Simulation summary

Q: What does r2SCAN+rVV10 give for monoclinic TlCsSiTe2S (space group C2/m)?
A: The formation enthalpy is -0.73 eV/atom.